DFT results

We ran rev-vdW-DF2 on V4P3 (Cmcm) and found that its shortest P-P distance is 3.084 Å, its shortest P-V distance is 2.322 Å and its shortest V-V distance is 2.634 Å.

We ran rev-vdW-DF2 on RuP (#62) (remark: has imaginary modes) and found that its shortest P-P distance is 2.770 Å, its shortest P-Ru distance is 2.354 Å and its shortest Ru-Ru distance is 2.826 Å.

When TiP<sub>2</sub> (#62) is calculated with rev-vdW-DF2, the shortest P-P distance is 2.348 Å, the shortest P-Ti distance is 2.520 Å and the shortest Ti-Ti distance is 3.351 Å.